## bulk solid phase of FeCl2 [C2/m], etch reaction FeCl2(s) + CH4(g) → FeCl(CH3)(g) + HCl(g)
rev-vdW-DF2//r2SCAN+rVV10 results
remark: only r2SCAN+rVV10 has a lab check's verdict
overall reaction energy per removed atom: 3.84 eV

## bulk MgF2 [P42/mnm], etch reaction MgF2(s) + 2 CF3COOH(g) → Mg(CF3COO)2(g) + 2 HF(g)
ωB97M-V//r2SCAN+rVV10 results
remark: only r2SCAN+rVV10 has a lab check's verdict
overall reaction energy per removed atom: 3.29 eV

## CoCl2(10-14) with a single CoCl2 unit added, reaction Co* + 2 Cl* + 2 CH3CN(g) → CoCl2(CH3CN)2(g) at the added Co atom (originally bonded to 4 Cl), 1.49 nm² supercell
HSE06-D3(BJ)//r2SCAN+rVV10 results
remark: not checked against measurements
overall reaction energy per removed atom: -0.33 eV

## (100) surface of β-ZrF4 with one ZrF4 unit added, reaction Zr* + 4 F* + SiH4(g) → ZrHF3(g) + SiH3F(g) at the added Zr atom (originally bonded to 6 F), 1.54 nm² supercell
rev-vdW-DF2//r2SCAN+rVV10 results
remark: r2SCAN+rVV10 missed its lab check on which materials etch
overall reaction energy per removed atom: 2.44 eV

## CuCl surface with (110) orientation, reaction Cu* + Cl* + DME(g) → Cu vacancy + CuCl(DME)(g) (DME = 1,2-dimethoxyethane) at a top Cu atom (originally bonded to 3 Cl), 1.60 nm² supercell
rev-vdW-DF2//r2SCAN+rVV10 results
remark: not checked against measurements; the whole slab distorted, so it may not be the real surface
overall reaction energy per removed atom: 1.12 eV

## bulk solid phase of TiO2 [I41/amd], etch reaction TiO2(s) + 4 Htfac(g) → Ti(tfac)4(g) + 2 H2O(g) (tfac = trifluoroacetylacetonate)
ωB97M-V//r2SCAN+rVV10 results
remark: only r2SCAN+rVV10 has a lab check's verdict
overall reaction energy per removed atom: 0.35 eV

## fluorinated bixbyite Y2O3(111), with 3.1 F per nm², reaction Y* + 3 F* + 3 HCOOH(g) → Y vacancy + Y(HCOO)3(g) + 3 HF(g) at a top Y atom (originally bonded to 3 O and 3 F), 1.94 nm² cell
rev-vdW-DF2//r2SCAN+rVV10 results
remark: r2SCAN+rVV10 missed its lab check on which materials etch
overall reaction energy per removed atom: 7.44 eV

## non-crystalline GaF3, reaction Ga* + 3 F* + 2 NH3(g) → Ga vacancy + GaF3(NH3)2(g) at a top Ga atom (originally bonded to 5 F), 1.39 nm² supercell
ωB97M-V//r2SCAN+rVV10 results
remark: not checked against measurements; one site of one small amorphous model
overall reaction energy per removed atom: 0.37 eV

## bulk solid phase of MgCl2 [R-3m], etch reaction MgCl2(s) + CH3COOH(g) → MgCl(CH3COO)(g) + HCl(g)
HSE06-D3(BJ)//r2SCAN+rVV10 results
remark: only r2SCAN+rVV10 has a lab check's verdict
overall reaction energy per removed atom: 2.55 eV

## bulk solid phase of ZnCl2 [Pna21], etch reaction ZnCl2(s) + 2 PEt3(g) → ZnCl2(PEt3)2(g)
RPBE//r2SCAN+rVV10 results
remark: only r2SCAN+rVV10 has a lab check's verdict
overall reaction energy per removed atom: -0.77 eV

## clean CoO(100) slab, reaction Co* + 2 HCl(g) + 2 NH3(g) → Co vacancy holding 2 H + CoCl2(NH3)2(g) at a top Co atom (originally bonded to 5 O), 1.42 nm² supercell
r2SCAN+rVV10 results
remark: not checked against measurements; a structure isn't fully relaxed; another spin state is close in energy
overall reaction energy per removed atom: -2.26 eV

## bulk solid phase of MnCl2 [R-3m], etch reaction MnCl2(s) + dmpe(g) → MnCl2(dmpe)(g) (dmpe = 1,2-bis(dimethylphosphino)ethane)
r2SCAN+rVV10 results
overall reaction energy per removed atom: 0.38 eV

## SnF4 surface with (001) orientation, reaction Sn* + 4 F* + N2H4(g) → Sn vacancy + SnF4(N2H4)(g) at a top Sn atom (originally bonded to 6 F), 1.65 nm² supercell
HSE06-D3(BJ)//r2SCAN+rVV10 results
remark: not checked against measurements
overall reaction energy per removed atom: 2.74 eV

## YF3 surface with (010) orientation, reaction Y* + 3 F* + SiBr4(g) → Y vacancy + YF2Br(g) + SiFBr3(g) at a top Y atom (originally bonded to 8 F), 1.66 nm² supercell
RPBE//r2SCAN+rVV10 results
remark: r2SCAN+rVV10 missed its lab check on which materials etch
overall reaction energy per removed atom: 3.05 eV

## bulk solid phase of ScF3 [Pm-3m], etch reaction ScF3(s) + 2 NH3(g) → ScF(NH2)2(g) + 2 HF(g)
rev-vdW-DF2//r2SCAN+rVV10 results
remark: only r2SCAN+rVV10 has a lab check's verdict
overall reaction energy per removed atom: 5.87 eV

## SrF2 surface with (111) orientation, reaction Sr* + 2 F* + Ga(NMe2)3(g) → Sr vacancy + SrF(NMe2)(g) + GaF(NMe2)2(g) at a top Sr atom (originally bonded to 7 F), 1.29 nm² supercell
RPBE//r2SCAN+rVV10 results
remark: r2SCAN+rVV10 missed its lab check on which materials etch
overall reaction energy per removed atom: 5.83 eV